Computed values

Within DFT-r2SCAN, Ag3Mn3TiS8 (R-3m, No. 166) is found to have a log moment slope with log volume of 0.29 and a hydrostatic bulk modulus of 70.6 GPa.
Sr2Cu4Sn3Ge (P-4m2) was studied in DFT-r2SCAN, where its electrons per atom (filled shells, Ge 4s) equals 1.7, its band centre from the Fermi level (filled shells, Ge 4s) equals -8.16 eV, its electrons per atom (filled shells, Ge 4p) equals 3.2 and its band centre from the Fermi level (filled shells, Ge 4p) equals -2.85 eV.
Within r2SCAN+rVV10, RbPuH2Br8 (P-1) is found to have a band centre from the valence band top (filled shells, H 1s) of -4.78 eV, an electrons per atom (filled shells, Br 4p) of 5.2 and a band centre from the valence band top (filled shells, Br 4p) of -1.35 eV.
Hf2IrIn (P4/mmm, No. 123) was studied in DFT-r2SCAN (remark: metallic, and in good metals electrons carry most of the heat), where its bulk over shear modulus equals 1.97, its longitudinal sound speed equals 4.07 km/s, its transverse sound speed equals 2.24 km/s, its mean sound speed equals 2.50 km/s, its Debye temperature equals 277 K and its minimum lattice thermal conductivity equals 0.66 W/(m K).